Compound, Symmetry, System, Theory, Theoretical band gap [eV]
Al2Ag2SO3, #5, -, r2SCAN, 1.31
HfIn2Cl2Br4, #12, -, HISS+SOC, 4.00
Zr3CP, #63, -, HSE06, 0.00
CdHg4Se4Te, I-4m2, "(100) surface, 6.6 Å film", vdW-DF-cx, 0.46
ZnAg2SiSe2Te2, #42, -, r2SCAN, 0.24
potassium chromium disulfide (KCrS2), #164, "(11-20) surface, slab thickness = 7.2 Å", HSE06, 1.32
ScPd2Pb, Fm-3m, "(110) surface, 9.3 Å film", PBEsol, 0.00
SnHg2GeP4, #82, -, HSE12s, 0.67
In3Ga2As5 (indium gallium arsenide), #5, "(100) surface, slab thickness = 14.0 Å", HSE06, 1.38
Ti2Rh4Ni2B (titanium rhodium nickel boride), #139, "(101) surface, slab thickness = 17.7 Å", HSE06, 0.00
cesium tetrachloroaluminate (CsAlCl4), #62, -, HSE06, 6.82
GaAlZn4Ag2Se8, #38, -, r2SCAN+D3(BJ), 1.39
BaAs (barium arsenide), #2, -, HSE06, 0.47
MgHgS2 (magnesium mercury sulfide), #26, "(010) surface, slab thickness = 14.0 Å", PBEsol, 1.45
Rb2YScS4 (rubidium yttrium scandium sulfide), #164, "(11-20) surface, slab thickness = 9.8 Å", HISS, 3.41
intermetallic Rh2Pt4In7Sn, #6, -, HSE06, 0.00